First-principles data

r2SCAN+U run on Cs₃K₂NpF₉ (cesium potassium neptunium fluoride) in P3̄m1, no. 164 finished: atomic volume = 23.1 A^3/atom
r2SCAN run on BiO2 in I41/amd finished: O NQCC (absolute value) = 6.57 MHz, highest NQR transition frequency for O = 1.96 MHz